When Pd at the Σ5 (001) twist grain boundary in fcc Rh (Rh-site substitution at the site of greatest compression, GB area per solute 0.72 nm²) is calculated with r2SCAN (remark: this method missed its lab check), the E_seg relative to a substitutional site in bulk Rh (negative if bound) is -0.02 eV. We ran r2SCAN on W at the coincidence-site interface formed by joining Rh(111) to Ti(0001) (most open Rh site, substitutional, solute density 1 per 1.00 nm², matching ratio 16:13 surface cells, θ = 13.9°, Ti strain of 1.6% and 1.6%) (remark: not checked against measurements; an idealized interface, with no sites tried inside the Ti) and found that its E_seg relative to a substitutional site in bulk Rh (negative if bound) is 1.43 eV.